Ca₂Bi [I4/mmm] was studied in r2SCAN with the gap of HSE06, with independent particles, where its film's extinction coefficient k at 193 nm equals 1.93, its film's refractive index n at 193 nm equals 1.17 and its thickness for an optical density of 3 at 193 nm equals 58 nm.
ordered Ba₀.₇₅Ca₀.₂₅Si₂ [R32] was studied in r2SCAN with the gap of HSE06, with independent particles, where its film's extinction coefficient k at 193 nm equals 2.22 and its film's refractive index n at 193 nm equals 0.99.
Within r2SCAN, with independent particles, Mn3Fe13 [Amm2] is found to have a film's extinction coefficient k at 193 nm of 1.65 and a film's refractive index n at 193 nm of 1.05.
Ti₃Cu₂O [P4₁32] was studied in r2SCAN+rVV10, with independent particles, where its film's extinction coefficient k at 193 nm equals 1.85 and its film's refractive index n at 193 nm equals 1.08.
Within r2SCAN, with independent particles, PrAuSn [P63mc] is found to have a film's extinction coefficient k at 193 nm of 1.99, a film's refractive index n at 193 nm of 1.19 and a thickness for an optical density of 3 at 193 nm of 56 nm.
Within r2SCAN, with independent particles, Si [Ia-3] is found to have a film's extinction coefficient k at 193 nm of 2.83, a film's refractive index n at 193 nm of 0.85 and a thickness for an optical density of 3 at 193 nm of 39 nm.
Within r2SCAN, with independent particles, TbCuAs₂ [P4/nmm] is found to have a film's extinction coefficient k at 193 nm of 2.07, a film's refractive index n at 193 nm of 1.86 and a thickness for an optical density of 3 at 193 nm of 51 nm.
BaZn3Al2 [P6/mmm] was studied in r2SCAN, with independent particles, where its film's extinction coefficient k at 193 nm equals 1.81, its film's refractive index n at 193 nm equals 0.47 and its thickness for an optical density of 3 at 193 nm equals 66 nm.
Within r2SCAN, with independent particles, V₈O [I4/mmm] is found to have a film's extinction coefficient k at 193 nm of 2.36 and a film's refractive index n at 193 nm of 0.92.
Within r2SCAN, with independent particles, Ho₂Mg₃Ni₂ [Cmmm] is found to have a film's extinction coefficient k at 193 nm of 1.49, a film's refractive index n at 193 nm of 0.70 and a thickness for an optical density of 3 at 193 nm of 78 nm.
Y₅Se₇ [C2/m] was studied in r2SCAN+rVV10, with independent particles, where its film's extinction coefficient k at 193 nm equals 1.91, its film's refractive index n at 193 nm equals 2.00 and its thickness for an optical density of 3 at 193 nm equals 55 nm.
Within r2SCAN, with independent particles, YHf₅N₆ [C2/m] is found to have a film's extinction coefficient k at 193 nm of 1.30, a film's refractive index n at 193 nm of 2.47 and a thickness for an optical density of 3 at 193 nm of 80 nm.
Within r2SCAN+rVV10, with independent particles, AuSn3Se2 [I4/mmm] is found to have a film's extinction coefficient k at 193 nm of 1.68 and a film's refractive index n at 193 nm of 0.92.
Within r2SCAN, with independent particles, Ba₃Pt₂Zn₃ [Cmcm] is found to have a film's extinction coefficient k at 193 nm of 1.25 and a film's refractive index n at 193 nm of 1.13.
Nd₃AsSe₂ [Immm] was studied in r2SCAN+rVV10, with independent particles, where its film's extinction coefficient k at 193 nm equals 2.02, its film's refractive index n at 193 nm equals 2.08 and its thickness for an optical density of 3 at 193 nm equals 52 nm.
Within r2SCAN+rVV10 with the gap of HSE06, with independent particles, α-SnSe [Pnma] is found to have a film's extinction coefficient k at 193 nm of 2.35 and a film's refractive index n at 193 nm of 1.10.